Cd$_3$HgSe$_2$Te$_2$ (Cmm2, No. 35) / LDA / calculated energy separation between the highest filled and lowest empty states 0.000 eV
In$_8$BiAs$_9$ (P1, No. 1), near pair / HSE06 / calculated energy separation between the highest filled and lowest empty states 0.000 eV
Mg$_2$FeTaO$_6$ (R3, No. 146), Cl$_\text{O}$ defect (site 1 of 2), dopant: Cl, 16.7% / HISS (remark: not the ground state) / calculated energy separation between the highest filled and lowest empty states 4.767 eV / net magnetic moment of the simulation cell (spin only) 4 μ_B / largest on-site spin moment 3.512 μ_B
dicalcium plumbide (Pnma, No. 62), neutral Vac$_\text{Ca}$ defect (13-fold site), 24-atom supercell / LDA / calculated energy separation between the highest filled and lowest empty states 0.000 eV
CdHgSeTe (P3m1, No. 156), P$_\text{Se}$ defect (site 1 of 3), on 1 of 9 sublattice sites / r²SCAN / calculated energy separation between the highest filled and lowest empty states 0.000 eV
InGa$_5$S$_6$ (P3m1, No. 156), Pb$_\text{In}$ defect, on 1 of 4 sublattice sites / HSE06+D3(BJ) / calculated energy separation between the highest filled and lowest empty states 0.000 eV
AcFePb2O6 (R3), Ge substituting for Pb (site 2 of 2), 1 in 6 / optB88-vdW / calculated energy separation between the highest filled and lowest empty states 0.000 eV
Hf$_2$PtS$_6$ (P$\bar{3}$m1, No. 164), As$_\text{S}$ defect (site 3 of 3), on 1 of 24 sublattice sites / r²SCAN+D3(BJ) / calculated energy separation between the highest filled and lowest empty states 0.000 eV